When the (11-20) face of hexagonal FeAl2Si (space group P63/mmc) (spin polarisation off) is calculated with DFT-r2SCAN, the E_vac − EF is 4.57 eV.